DFT results

1. SnCdAg$_{2}$SSe$_{3}$ in Cm, $\mathrm{I_{Se}}$ (site 2 of 2), 1-in-12 replacement: PET-OMat-S (machine-learned potential) ΔE$_{sub}$ 0.28 eV
2. chalcopyrite AlCuS$_{2}$ in I$\bar{4}$2d, $\mathrm{Ge_{Al}}$, 1-in-8 replacement: DFT-HSE06 (remark: doubtful: it includes the strain energy of another functional's geometry) ΔE$_{sub}$ 3.50 eV
3. Co$_{5}$B$_{2}$Si in Fmmm, $\mathrm{Ir_{Co}}$ (3-fold site), 1-in-20 replacement: DFT-PBEsol ΔE$_{sub}$ 0.36 eV
4. SnHgCu$_{2}$SeTe$_{3}$ in Cm, $\mathrm{S_{Se}}$, 1-in-4 replacement: PET-MAD-S 1.6 (machine-learned potential) ΔE$_{sub}$ -0.05 eV